Computed values

When the (111) facet of TiCoBi (space group F-43m) (nonmagnetic calculation) is calculated with r²SCAN (remark: may be polar), the surface energy per unit area is 1.7 J/m². We ran r2SCAN+rVV10 on the (11-22) facet of BI3 (space group P6_3/m) and found that its surface energy per unit area is 0.1 J/m². We ran r²SCAN on the (102) surface of ErCoIn5 (space group P4/mmm) (no spin) and found that its surface energy per unit area is 1.0 J/m². We ran r²SCAN on the (001) facet of MnFe (space group Pmma) and found that its surface energy per unit area is 1.7 J/m². We ran r²SCAN on the (031) surface of Ge5Si11 (space group P1) (remark: may be polar) and found that its surface energy per unit area is 1.5 J/m². We ran r²SCAN on the (121) facet of Hf3Co4Ge2Si2 (space group Immm) and found that its surface energy per unit area is 1.9 J/m². When the (102) facet of Li2O (space group Pnma) is calculated with r²SCAN, the surface energy per unit area is 0.9 J/m². We ran r²SCAN on the (101) surface of Ti3GeO8 (space group C222) and found that its surface energy per unit area is 0.8 J/m². When the (023) facet of BaMn2Fe4O11 (space group Cc) is calculated with r2SCAN+U (remark: may be polar), the surface energy per unit area is 1.4 J/m². We ran r²SCAN on the (111) facet of NbRhSb (space group F-43m) and found that its surface energy per unit area is 1.1 J/m². When the (111) facet of NiSeO4 (space group Cmcm) is calculated with r2SCAN+U, the surface energy per unit area is 0.7 J/m². We ran r²SCAN on the (101) facet of ScHf5N5 (space group C2/m) and found that its surface energy per unit area is 1.7 J/m². When the (11-1) facet of HfNb2C2 (space group C2/c) is calculated with r²SCAN, the surface energy per unit area is 2.3 J/m². When the (30-32) facet of HfRhGa (space group P-62m) is calculated with r²SCAN, the surface energy per unit area is 1.8 J/m². When the (001) surface of Tl2S3 (space group Cmc21) is calculated with r2SCAN+rVV10, the surface energy per unit area is 0.3 J/m². We ran r²SCAN on the (100) facet of NbRh4In3 (space group I4/mmm) and found that its surface energy per unit area is 1.6 J/m². We ran r²SCAN on the (11-20) surface of wurtzite MgTe (space group P63mc) and found that its surface energy per unit area is 0.3 J/m². We ran r²SCAN on the (105) surface of LaTi2Rh2 (space group I4/mmm) and found that its surface energy per unit area is 1.6 J/m². When the (40-1) surface of Ca2CdAs2 (space group Cm) is calculated with r2SCAN+rVV10 (remark: may be polar), the surface energy per unit area is 0.9 J/m². We ran r2SCAN+rVV10 on the (001) facet of monoclinic LaBiOS2 and found that its surface energy per unit area is 0.3 J/m². In the lab, SiO2 (phase not stated) shows a mean surface energy of 0.307 J/m² (silica). We ran r²SCAN on the (13-1) surface of coesite (SiO2) (space group C2/c) and found that its surface energy per unit area is 2.1 J/m². When the (001) facet of Cr3MnAl2 (space group P4mm) is calculated with r²SCAN, the surface energy per unit area is 1.8 J/m². When the (011) facet of ordered Ba0.75Sr0.25O (space group Amm2) is calculated with r²SCAN, the surface energy per unit area is 0.4 J/m². We ran r2SCAN+rVV10 on the (011) surface of C20H4B2F10 (space group P-1) and found that its surface energy per unit area is 0.1 J/m². When the (11-1) facet of Sr2CaMoO6 (space group P2_1/c) is calculated with r²SCAN, the surface energy per unit area is 1.0 J/m². We ran r²SCAN on the (100) facet of Ag3AsSe4 (space group Pmn2_1) (remark: may be polar) and found that its surface energy per unit area is 0.3 J/m². When the (110) facet of Y4NiGe8 (space group Pmm2) (nonmagnetic calculation) is calculated with r²SCAN, the surface energy per unit area is 1.1 J/m². When the (105) facet of ScFe2Si2 (space group I4/mmm) is calculated with r²SCAN, the surface energy per unit area is 1.9 J/m². When the (100) facet of ordered MgTe0.25Se0.75 (space group Pmn2_1) is calculated with r2SCAN+rVV10, the surface energy per unit area is 0.6 J/m². We ran r2SCAN+rVV10 on the (110) facet of α-NaSbS2 and found that its surface energy per unit area is 0.3 J/m². When the (001) facet of LiBH3 (space group P2_1/c) is calculated with r2SCAN+rVV10, the surface energy per unit area is 0.3 J/m². When the (011) surface of MnP-type FeP (space group Pnma) is calculated with r²SCAN, the surface energy per unit area is 1.7 J/m².